Simulation summary

Mn₃V₂O₈ (manganese orthovanadate) (space group Cmce) | r2SCAN+U (remark: the magnetic order is undecided) | net magnetic moment: 0.38 μB/atom
CdAlSiAs₃ (space group I4̄2d) | DFT-HSE06 | net magnetic moment: 0.00 μB/atom
NiAu₂As₂ (space group P2₁/c) | r2SCAN+rVV10 | net magnetic moment: 0.00 μB/atom
Zn₃Fe₂GeS₈ (space group Aem2) | DFT-r2SCAN | net magnetic moment: 0.00 μB/atom
MnCr₂O₈ (space group P3̄) | r2SCAN+U+rVV10 (remark: the magnetic order is undecided) | net magnetic moment: 0.27 μB/atom
Cs₈MoAs₁₄O₄ (space group C2) | r2SCAN+rVV10 | net magnetic moment: 0.00 μB/atom
TiSbCO5 (space group C2/m) | r2SCAN+U+rVV10 | net magnetic moment: 0.00 μB/atom
AgAlSiS₄ (space group I4̄) | DFT-r2SCAN | net magnetic moment: 0.00 μB/atom
Cu₂TaO₄ (space group Pnma) | r2SCAN+rVV10 (remark: the magnetic order is undecided) | net magnetic moment: 0.14 μB/atom
WOsC (space group P6₃mc) | DFT-r2SCAN | net magnetic moment: 0.00 μB/atom
ZnHfMoO₆ (space group P4̄2₁m) | DFT-r2SCAN | net magnetic moment: 0.00 μB/atom
KLaNiN₂ (space group R3̄m) | DFT-r2SCAN | net magnetic moment: 0.00 μB/atom
BaNi₂HfO₆ (space group Cm) | r2SCAN+U (remark: the magnetic order is undecided) | net magnetic moment: 0.05 μB/atom
LiTi2Co2Rh4InSn2 (space group I4/mmm) | DFT-PBEsol | net magnetic moment: 0.16 μB/atom
LaF (lanthanum monofluoride) (space group I4/mmm) | DFT-r2SCAN (remark: the magnetic order is undecided) | net magnetic moment: 0.14 μB/atom
LaYNiS₅ (space group C2/m) | r2SCAN+rVV10 (remark: the magnetic order is undecided) | net magnetic moment: 0.00 μB/atom
Sn(OH)Br (space group P31) | r2SCAN+rVV10 | net magnetic moment: 0.00 μB/atom
Zr₂Nb₄Mn₇ (space group R3̄m) | DFT-PBEsol | net magnetic moment: 0.00 μB/atom
Ag₂RuCO₂F₆ (space group P1̄) | HSEsol (remark: the magnetic order is undecided) | net magnetic moment: 0.00 μB/atom
CaSn₂Se₄F₂ (space group Aea2) | DFT-r2SCAN | net magnetic moment: 0.00 μB/atom
Cd₂BeO₃ (space group Cmc2₁) | DFT-HSE06 | net magnetic moment: 0.00 μB/atom
Mn₂CoZn (space group Pm3̄m) | DFT-r2SCAN | net magnetic moment: 2.15 μB/atom
InGe₃N₅ (space group P2₁2₁2₁) | DFT-r2SCAN | net magnetic moment: 0.00 μB/atom
Ba₃YInSb₄ (space group P2₁/c) | DFT-r2SCAN | net magnetic moment: 0.00 μB/atom